With HSE06 hybrid DFT, we obtain for AgBaNaPbSe4 (#82) an electron band mass of 0.29 m_e. Calculations on BeS2Zn (#160) with DD-RSH-CAM yield a calculated lowest direct bandgap of 5.078 eV. Calculations on BaMg3O4 (#221) with DFT-LDA yield a volume of 13.3 Å3/atom. With r2SCAN meta-GGA, we obtain for Rb2S2ScSe2Y (#10) (remark: doubtful) an electron band mass of 0.66 m_e.